| crystal | symmetry | case | method | remark | result |
|---|---|---|---|---|---|
| the aqueous oxidation of the Zn-S bond of Zn(OH)(H2O)2-SH (a cluster model of ZnS) by Br2 | - | 3 further explicit waters, etchant at 1 mol/L, multistep oxidation | r2SCAN-D4/SMD//B3LYP-D4 | this method missed its lab check; includes the metal's uptake of water; the metal may hold too few waters | Gibbs free energy of the reactant complex relative to the separated reactants at 25 °C -2.9 kJ/mol; first transition-state free energy referenced to the reactants at infinite separation (sulfur–bromine bond formation, 25 °C) 4.3 kJ/mol; Gibbs energy of the first intermediate relative to the separated reactants, with the bond whole and no new group other than water on the metal, 25 °C -66.9 kJ/mol; free energy of the second intermediate with respect to the isolated reactants (bond unbroken, oxidant already split, no added non-aqua ligand on the metal), 25 °C -140.6 kJ/mol; Gibbs energy of the third intermediate relative to the separated reactants (with the bond whole and a new group other than water on the metal after the oxidant has split, 25 °C) -162.2 kJ/mol; TS4 Gibbs energy ΔG referenced to the separate reactants at 25 °C (Zn–S bond rupture) -111.2 kJ/mol |
| N adatom on Rh(111) | - | - | r2SCAN+rVV10 | not checked against measurements; the slab's magnetism may be an artefact | energy of adsorption from the free atom (negative for stable adsorption) -5.338 eV |
| amorphous indium-zinc oxide (5:1 In:Zn) | - | In atom (bonded to 6 O; 3.89 Å from the defect) at interstitial H (charge -1; as H on metal; nearest metals In at 1.9 Å, In at 2.0 Å, Zn at 2.7 Å, In at 3.2 Å and In at 3.4 Å) | r2SCAN | not checked against measurements; a learned potential made the glass; usually not the lowest form at this charge; without the cell's charged background, about 0.2 eV higher per unit of positive charge; with the core hole its sign may differ | In 1s XPS binding energy shift (initial-state approximation) referenced to the mean of all In sites in the defect-free film -0.24 eV; ΔE_B(In 1s, initial state) with respect to the same site in the defect-free cell 0.17 eV |
| 2H-MoTe₂ (space group P63/mmc) with Nb replacing 4.17% of the Mo atoms (5.4×10²⁰ cm⁻³) | - | bulk layered host at its undoped r2SCAN+rVV10 lattice constants, regularly spaced neutral dopants, without spin-orbit effects | TASK on r2SCAN+rVV10 geometries | not checked against measurements; the sampled k-points may miss some valleys | distance of E_F below the VB edge 0.114 eV; ε_c − ε_F 1.171 eV |
| SiH₄ adsorbed on Si-terminated CoSi₂(111) precovered with 3.4 acac per nm² | - | 1.49 nm² cell, acac: acetylacetonate | optB88-vdW//rev-vdW-DF2 | the same calculation in rev-vdW-DF2 missed its lab check on clean surfaces; the surface itself rearranges; the layer rearranges into a lower form than its reference; the layer has a lower arrangement that the search missed; the clean surface's cell may differ in width | adsorption energy penalty vs. the clean surface (positive = weaker binding) -0.02 eV |
| gaseous Mo(SiH2ClO)Cl4 | - | - | ωB97X-D3(BJ) | - | molecular dipole moment 3.39 D |
| amorphous indium gallium zinc oxide with an atomic ratio of In:Ga:Zn = 5:1:6 | - | O atom (of a hydroxyl; neighbours In at 2.24 Å (which has 6 O), In at 2.28 Å (6 O), In at 2.34 Å (6 O); H at 0.996 Å; 1.0 Å from the defect) at interstitial H (charge +1; as a hydroxyl; nearest metals Zn at 2.4 Å, In at 2.5 Å, In at 2.6 Å, In at 2.7 Å and In at 3.0 Å), broadened by 1 eV, energy scale aligned to the experimental peak of ZnO | LAK with a full core hole on r2SCAN geometries | such values missed their lab check; a learned potential made the glass; the structure isn't a minimum in HSE06 | onset energy of the oxygen K-edge NEXAFS spectrum at the 0.25 Mb level 533.43 eV; center of mass of the O K-edge XAS spectrum between 528 and 548 eV 539.30 eV; position of the 1st of 2 absorption peaks at the O K edge 535.2 eV; O K-edge photoabsorption peak location (no. 2 of 2) 539.1 eV |
| Ag | Fm-3m | Ag-site Cu at the (111) ISF | r2SCAN (VASP) | - | net atomic charge of Cu from Bader analysis, site nearest the fault plane 0.1 e; minimum Cu–Ag separation for the site nearest the fault plane 2.850 Å; distance of the Cu atom from its nominal position when occupying the site nearest the fault plane 0.01 Å; Q_Bader(Cu), far from the fault 0.1 e; minimum Cu–Ag distance far from the fault plane 2.853 Å; Cu off-site displacement (far from the fault plane) 0.00 Å |
| 3C-SiC | - | B–vacancy complex (B_Si–V_Si), 3C polytype, charge -1, spin 1, about Cs symmetry, nucleus: Si with 4 C at 1.84 to 1.90 Å, 3.73 Å from the atom with the most spin, mean of 2 alike | r2SCAN on HSE06 geometries | the ground state is unsure; may be spin-contaminated | site spin magnetisation (Voronoi-cell integration) 0.007 electrons |
| theta-Al₂O₃ | - | O-site vacancy (V_O), 3-coordinate O site, mean O–Al bond length 1.83 Å, spin-only moments 1 μB (charge +1) and 0 μB (charge 0), charge 0 in a higher-lying local minimum | r2SCAN | one charge is never the lowest (negative U); such values missed their lab check | spectral width of the emission at T = 0 K (e⁻ capture, initial q = +1) 0.69 eV; PL band width W(0 K) for hole capture by the 0 state 0.73 eV |
| (101) surface of α-cristobalite SiO₂ with 4.9 Q³ silanols/nm² | - | band of the Hf-O stretch of OH bonded to Hf (mixed with the motion of the slab's own bonds; Hf-O stretch of O bonded to Hf and Si; 2 modes per cell) at the reacting site after the step O-HfI3* + H2O → O-HfI2(OH)* + HI (earlier: HfI4 binds at O-H and loses I as HI), 1.6 nm² per periodic cell | r2SCAN+rVV10 | the product may have lower forms; less sure, as it couples to atoms that were held | relative contribution of the named vibration to the band 44 % |
| one Ca atom on a free-standing 1H-TaS₂ sheet with an O impurity on one S site of the upper surface | - | - | r2SCAN+rVV10 on rev-vdW-DF2 geometries | this method missed its lab check; noisy, as this method makes the sheet falsely magnetic | E_sheet + E_free atom − E_sheet+atom at the most stable site 5.69 eV; energy at the top of the pass-through barrier, relative to the atom far from the sheet -0.02 eV; relative energy of the deepest site (zero: adatom on pristine sheet) -0.70 eV; energy change from an adatom on the pristine sheet to the transition state for crossing the sheet 4.97 eV |
| β-Si₃N₄ (0001) facet functionalized with NH₂ at 6.0/nm² and NH at 6.0/nm² | - | C atom (in C5H5Ni; bonded to H, 2 C and Ni; one of 2 alike) of the adsorbed product of the step N-H* + NiCp2 → N-Ni(C5H5)* + CpH, 0.67 nm⁻² coverage | HSE06 ΔSCF on r2SCAN+rVV10 geometries | not checked against measurements; the product may have lower forms | E_B(C 1s) − E_B(C 1s of C bonded to 4 H in gas-phase CH₄) -3.37 eV |
| interstitial O in amorphous In-Ga oxide (In:Ga = 3:1) | - | at a site where it rests at charge 0 as a peroxide ion, with O bonded to In at 2.11 Å, In at 2.13 Å, and O bonded to In at 2.12 Å, Ga at 2.14 Å | DD-PBE0 | a learned potential made the glass; not checked against measurements, and a related check on crystals missed; one site in one model; includes a lasting rearrangement of the glass | transition level (0/2-) below E_c 1.15 eV |
| elementary step SiH₂I₂* → SiH₂I* + I* on tetragonal MoSi₂(112) (Si termination) with (CH₃)₃CN pre-adsorbed at 2.4 per nm² | - | slab cell with a surface area of 1.65 nm² | RPBE//rev-vdW-DF2 | - | reverse barrier height, E_b,rev, from products at infinite separation on the surface 1.27 eV |
| H_i near the h-BN/1L-WSe₂ interface | - | 0.5 Å deep on the ML WSe₂ side of interface 2, +1 charge state bonded to 1 N, -1 charge state bonded to 1 B | HSE06+D3(BJ) | one site in one model; a metastable level; includes a wider rearrangement of the stack; not converged with the cell's size; this method missed its lab check; includes rebonding | unrelaxed 0 → +1 transition level above the valence band of monolayer WSe₂ 0.27 eV; relaxation energy after the vertical transition from charge 0 to +1 1.31 eV; mass-weighted distortion ΔQ (+1/0) 3.5 amu^½ Å |